Formula & Symmetry & System & Method & Result & expt. \\
\hline
Bi1 I1 O2 Pb1 & P21/m, no. 11 & - & DFT-r2SCAN & crystallographic density Dx 7.65 g/cm3; formation energy with respect to competing phases 31 meV per atom; atomization energy per atom 3.60 eV per atom & - \\
Ga7 Ge1 Zr2 & Imm2, no. 44 & nonmagnetic calculation & DFT-PBE & crystallographic density Dx 6.83 g/cm3; atomization energy per atom 3.80 eV per atom; total DOS at the Fermi energy 0.35 per eV per atom & - \\
Al3 Au1 Ni1 & P3m1, no. 156 & - & DFT-r2SCAN & crystallographic density Dx 7.30 g/cm3; formation energy with respect to competing phases 56 meV per atom; atomization energy per atom 4.27 eV per atom; total DOS at the Fermi energy 0.18 per eV per atom & - \\
Cl2 Cs1 & I4/mmm, no. 139 & - & r2SCAN+rVV10 & crystallographic density Dx 3.04 g/cm3; formation energy with respect to competing phases 28 meV per atom; atomization energy per atom 2.77 eV per atom & - \\
F6 Mn5 & P-31m, no. 162 & - & r2SCAN+U & crystallographic density Dx 2.51 g/cm3; formation energy with respect to competing phases 399 meV per atom & - \\
AcScO3 & Pnma & - & DFT-r2SCAN & crystallographic density Dx 7.64 g/cm3; formation energy with respect to competing phases -95 meV per atom; atomization energy per atom 7.04 eV per atom & - \\
Ca3BN3 & P4/mmm & - & DFT-PBE & crystallographic density Dx 2.77 g/cm3; formation energy with respect to competing phases -46 meV per atom; atomization energy per atom 5.04 eV per atom & - \\
Ni1 Sn1 Zr1 & P63/mmc, no. 194 & - & DFT-r2SCAN & crystallographic density Dx 8.18 g/cm3; atomization energy per atom 5.03 eV per atom; total DOS at the Fermi energy 0.433 per eV per atom & Ni1 Sn1 Zr1 (MgAgAs type, F-43m): density = 7.81 g/cm³ (X-ray density, X-ray powder diffraction) \\
F2 Mn9 O8 & C2, no. 5 & - & r2SCAN+U & crystallographic density Dx 4.45 g/cm3; formation energy with respect to competing phases 31 meV per atom & - \\
Cr1 H1 O2 & R-3m, no. 166 & - & r2SCAN+rVV10 & crystallographic density Dx 4.21 g/cm3; atomization energy per atom 4.90 eV per atom & Cr1 H1 O2 (bracewellite, Pnma): density = 4.47 g/cm³ (single crystal) \\
B2 Na1 O6 Sb1 & R-3, no. 148 & - & DFT-r2SCAN & crystallographic density Dx 4.08 g/cm3; formation energy with respect to competing phases -26 meV per atom; atomization energy per atom 5.51 eV per atom & - \\
Al1 Li5 Si2 & Pmmn, no. 59 & - & DFT-PBE & crystallographic density Dx 1.50 g/cm3; atomization energy per atom 2.83 eV per atom; total DOS at the Fermi energy 0.10 per eV per atom & - \\
Cl6 Cs2 Th1 & P-3m1, no. 164 & - & r2SCAN+rVV10 & crystallographic density Dx 4.01 g/cm3; formation energy with respect to competing phases -80 meV per atom; atomization energy per atom 4.31 eV per atom & - \\
CaGa2O4 & Fd-3m & - & r2SCAN+rVV10 & crystallographic density Dx 4.97 g/cm3; atomization energy per atom 5.23 eV per atom & - \\
Ni1 P2 Sc2 & P63/mmc, no. 194 & - & DFT-r2SCAN & crystallographic density Dx 4.29 g/cm3; formation energy with respect to competing phases 19 meV per atom; atomization energy per atom 5.32 eV per atom; total DOS at the Fermi energy 0.35 per eV per atom & - \\
O8 Pb6 Si1 & F-43m, no. 216 & - & DFT-r2SCAN & crystallographic density Dx 7.70 g/cm3; formation energy with respect to competing phases 20 meV per atom; atomization energy per atom 4.56 eV per atom & - \\
Be1 F2 H2 & P43212, no. 96 & - & DFT-PBE & crystallographic density Dx 1.70 g/cm3; formation energy with respect to competing phases 22 meV per atom; atomization energy per atom 4.05 eV per atom & - \\
Co2 Ga3 Gd1 & P6/mmm, no. 191 & - & DFT-r2SCAN & crystallographic density Dx 8.62 g/cm3; formation energy with respect to competing phases 65 meV per atom; atomization energy per atom 4.04 eV per atom; total DOS at the Fermi energy 0.55 per eV per atom & - \\
Br1 I4 Ta1 & Pmmn, no. 59 & - & r2SCAN+rVV10 & crystallographic density Dx 4.81 g/cm3; formation energy with respect to competing phases 76 meV per atom; atomization energy per atom 3.16 eV per atom & - \\
CoMoI6 & P1 & - & r2SCAN+U+rVV10 & crystallographic density Dx 5.56 g/cm3; formation energy with respect to competing phases 65 meV per atom; total DOS at the Fermi energy 0.73 per eV per atom & - \\
Ca1 Mn1 N2 & R-3m, no. 166 & - & DFT-r2SCAN & crystallographic density Dx 4.72 g/cm3; atomization energy per atom 4.58 eV per atom & - \\
Ag3 Mn4 O8 & P2/m, no. 10 & - & r2SCAN+U & crystallographic density Dx 5.90 g/cm3; formation energy with respect to competing phases 32 meV per atom & - \\
Ge1 N2 Na2 & Pbcn, no. 60 & nonmagnetic calculation & r2SCAN+rVV10 & crystallographic density Dx 3.62 g/cm3; atomization energy per atom 3.49 eV per atom & - \\
Ba3 O9 Tc2 Ti1 & P-3m1, no. 164 & - & DFT-r2SCAN & crystallographic density Dx 6.82 g/cm3; formation energy with respect to competing phases -4 meV per atom; atomization energy per atom 6.01 eV per atom & - \\